When YAgGa2Al (space group I-4m2, no. 119) is calculated with PET-OMat-S (machine-learned potential), the volume is 19.3 Å³ per atom.